First-principles data

compound; theory; remark; Y_Rh–V_Rh pair migration barrier [eV]
lattice diffusion of Y in fcc Rh; RPBE; the same calculation in r2SCAN missed its lab check; 1.66